| crystal | space group | system | theory | result |
|---|---|---|---|---|
| MgZrN$_{2}$(110) surface | I4$_{1}$/amd | 14.1 Å thin film | HSE06 hybrid DFT | calculated E$_{g}$ 1.9 eV |
| Ba$_{2}$Au$_{2}$Al$_{6}$Si$_{3}$ | I4mm | neutral $\mathrm{V_{Al}}$ (4-fold site), cell size N$_{atoms}$ = 26 | r2SCAN+SOC | average DOS within approximately ±0.4 eV of the Fermi level 0.254 states/eV per atom |